Calculated properties

r2SCAN+U run on Cu2FeAlO4 (space group P2/c) finished: highest vibration at Γ, without the longitudinal shift = 727 cm⁻¹, share of the strongest infrared line in the strength of all = 27 %, strength of the strongest infrared line = 1362 km/mol per formula unit, strength per volume of all the infrared lines = 59.44 km/mol per Å³, frequency of the strongest infrared line = 645 cm⁻¹
Boltzmann equation in r2SCAN+rVV10 run on ZnBeTe2 (space group I-42d), temperature: 300 finished: mean lattice thermal conductivity in r2SCAN with dispersion forces at 300 K = 16.8 W/(m K), lattice thermal conductivity in its worst direction at 300 K by the Boltzmann equation in r2SCAN = 15.89 W/(m K), ratio of the best direction's lattice thermal conductivity to the worst's at 300 K by the Boltzmann equation in r2SCAN = 1.08, mean width of the phonons, as a share of their frequency, at 300 K by the Boltzmann equation in r2SCAN = 0.50 %, share of the lattice thermal conductivity that is tunnelling between modes at 300 K by the Boltzmann equation in r2SCAN = 1.00 %
r2SCAN run on Mn5Fe2H13 (space group P-31c) finished: formation energy = -0.07 eV/atom
HSE06, on the structure from r2SCAN+rVV10 run on SnGeTe2 (space group P63mc) finished: electronic permittivity in HSE06 = 22.07
r2SCAN, of the electrons alone, at long wavelengths run on magnesium molybdate (MgMoO4) (space group C2/m) finished: birefringence = 0.043, refractive index = 1.560
r2SCAN run on Ba4LuYGa2O10 (space group P-1) finished: theoretical band gap = 3.95 eV
r2SCAN run on Li3CaMgGe4 (space group Amm2) finished: width of the hyperbolic range of photon energy = 0.84 eV, chroma C* = 9, lightness L* = 88, redness a* = -2, yellowness b* = 9, least plasma energy over polarisations = 1.84 eV
anisotropic Eliashberg theory in r2SCAN run on LiC5 (space group C2/m), spin-orbit: if heavy finished: superconducting temperature by anisotropic Eliashberg theory in r2SCAN, with any correction for spin-orbit coupling = 2.1 K
PBEsol run on HfZr6TaN8 (space group Fm-3m) finished: volume = 11.6 Å³/atom
r2SCAN run on Cu3Si2 (space group R-3m) finished: shear modulus = 54 GPa, Young's modulus = 143 GPa
r2SCAN run on trimagnesium diantimonide (Mg3Sb2) (space group C2/m), (001) surface finished: ionization energy = 4.23 eV; vs experiment: Mg3Sb2 (P-3m1): ionisation energy = 3.8 eV (photoemission threshold)
HSE06 run on NaGa3(SeO4)2F6 (space group R-3m) finished: net magnetic moment = 0.00 μB/atom
DD-RSH-CAM with spin-orbit coupling run on KNa2As (space group Fm-3m) finished: theoretical excess of the least direct gap over the band gap by DD-RSH-CAM = 0.00 eV
r2SCAN run on Zr3TiTe4 (space group P-6m2) finished: shear modulus = 58 GPa, Young's modulus = 145 GPa
r2SCAN+rVV10 run on ordered Sn0.5Ge0.5S (space group P21/m) finished: bulk modulus = 25 GPa
r2SCAN run on ScNiC2 (space group P4/nmm) finished: net magnetic moment = 0.00 μB/atom
r2SCAN run on CaLa2CeN4 (space group C2/m), (101) surface finished: surface energy = 0.67 J/m2
HSE06 run on carborundum (SiC) (space group P63) finished: theoretical least direct gap = 3.93 eV; vs experiment: SiC (3C, F-43m): smallest direct gap = 6.0 eV (298 K)
HSE06 run on YPaO4 (space group I41/amd) finished: theoretical least direct gap = 4.80 eV, density = 8.37 g/cm³, energy above competing phases = -150 meV/atom
HSE06 run on Cu3Ag3Sn4Si6P12 (space group R3m) finished: net magnetic moment = 0.00 μB/atom
r2SCAN run on K4Dy3BiS8 (space group R-3m) finished: formation energy = -1.88 eV/atom
r2SCAN+rVV10 run on Cs2MgTiTe4 (space group C2/c), (10-1) surface finished: surface energy = 0.24 J/m2
r2SCAN run on MgTi5N6 (space group C2/m) finished: formation energy = -1.83 eV/atom
r2SCAN+rVV10 run on ordered Hg0.2Cd0.8Te (space group R3m) finished: shear modulus = 14 GPa, Young's modulus = 37 GPa
r2SCAN run on terbium metaborate (TbB3O6) (space group Pbcn) finished: mean linear thermal expansion at 300 K in the full quasi-harmonic approximation by r2SCAN = 6.0 10⁻⁶/K, share of the positive part of the expansion at 300 K that modes with a negative Grüneisen parameter cancel, by r2SCAN = 0.00 %, lowest thermal expansion in any direction at 300 K by r2SCAN = 1.2 10⁻⁶/K, highest thermal expansion in any direction at 300 K by r2SCAN = 11.6 10⁻⁶/K, thermal expansion along the least expanding axis at 300 K by r2SCAN = 1.2 10⁻⁶/K
r2SCAN run on Ca2La3GeAs2N (space group Cmcm), (100) surface finished: work function = 3.77 eV
r2SCAN run on Pt6Sn2B (space group Fm-3m), (111) surface (remark: perhaps lowered by a distortion) finished: surface energy = 0.71 J/m2
r2SCAN run on Zr8Tc (space group C2/m) finished: density = 6.87 g/cm³, energy above competing phases = 23 meV/atom, cohesive energy = 5.83 eV/atom, states at Fermi level = 0.90 per eV per atom
HSE06 run on lithium aluminium oxide (LiAlO2) (space group R-3m) finished: theoretical least direct gap = 5.65 eV
r2SCAN run on Ca2Zr7O16 (space group R-3) finished: formation energy = -3.69 eV/atom
r2SCAN run on ZrRu2 (space group P63/mmc), (11-21) surface finished: surface energy = 2.59 J/m2
PBEsol run on Li4Mg4Pt3AuIn4 (space group P-43m) finished: shear modulus = 39 GPa, Young's modulus = 101 GPa